First-principles data

Task: estimate the transition-state theory on r2SCAN+rVV10 result for the reaction Si3H8(g) → Si3H7* + H* (dissociative adsorption) at the two atoms of one dimer (bare Ge and bare Ge) on otherwise H-passivated Ge(001)-2×1 surface (surface cell area 2.56 nm²) (remark: this method missed its lab check on barriers).
Answer: log10 r (r in s⁻¹ per free site), from the gas phase at 1 Torr and 300 °C 1.4, log10 r (r in s⁻¹ per free site), from the gas phase at 1 Torr and 400 °C 1.2, log10 r (r in s⁻¹ per free site), from the gas phase at 1 Torr and 500 °C 1.1, lg(k/s⁻¹), adsorbed state → TS, at 300 °C 8.8, lg(k/s⁻¹), adsorbed state → TS, at 400 °C 9.3 and lg(k/s⁻¹), adsorbed state → TS, at 500 °C 9.6

Q: What does transition-state theory on HSE06-D3(BJ)//r2SCAN+rVV10 give for the ligand transfer F* + NbCl5 → Cl* + NbFCl4, which hands Cl to a top Si atom (originally bonded to 3 O and 1 F) on amorphous SiO2 film surface carrying 4.1 fluorine atoms per nm² (surface unit cell of 1.45 nm²) (remark: r2SCAN+rVV10 missed its lab check on barriers; one patch of a glass that a learned potential made; the surface is metastable, as it has a lower form)?
A: The log10 r (r in s⁻¹ per free site) from the gas phase at 1 Torr, 150 °C is -7.8, the log10 r (r in s⁻¹ per free site) from the gas phase at 1 Torr, 250 °C is -6.3, the log10 r (r in s⁻¹ per free site) from the gas phase at 1 Torr, 350 °C is -5.3, the log10 of the rate coefficient in s⁻¹ for crossing the activation barrier from the adsorbed state, 150 °C is -4.1, the log10 of the rate coefficient in s⁻¹ for crossing the activation barrier from the adsorbed state, 250 °C is -1.0 and the log10 of the rate coefficient in s⁻¹ for crossing the activation barrier from the adsorbed state, 350 °C is 1.0.